V₂Pd₃ (No. 71); r²SCAN; bulk elastic modulus 164 GPa
infinite-layer SrCuO₂ (No. 123); r2SCAN+U+rVV10; bulk elastic modulus 127 GPa
CrFeB8 (P21/c); r²SCAN; bulk elastic modulus 270 GPa
Ga₆AlAs₇ (No. 146); r²SCAN; bulk elastic modulus 73 GPa
Co2Rh (Pnma); r²SCAN; bulk elastic modulus 222 GPa
K2CuBi (Cmcm); r²SCAN; bulk elastic modulus 18 GPa
NbWO₄ (No. 4); r²SCAN; bulk elastic modulus 273 GPa
B₂As (No. 12); r²SCAN; bulk elastic modulus 53 GPa
Ni₃Pd₄Cu (No. 99); r²SCAN; bulk elastic modulus 189 GPa
La₁₅Ni₈O₃₂ (No. 8); r²SCAN; bulk elastic modulus 149 GPa
Y₂Mn₂CoGa (No. 12); r²SCAN; bulk elastic modulus 76 GPa
Ni4Pd13Sn3 (P4mm); r²SCAN; bulk elastic modulus 176 GPa
AgZn2AlTe4 (I-42m); r2SCAN+rVV10; bulk elastic modulus 51 GPa
Be₂AlO₂N (No. 156); r²SCAN; bulk elastic modulus 237 GPa
Ca₃Pm₃TlSnN₂ (No. 166); r2SCAN+rVV10; bulk elastic modulus 71 GPa
NaFe3Pt2O9 (R-3c); r2SCAN+U; bulk elastic modulus 191 GPa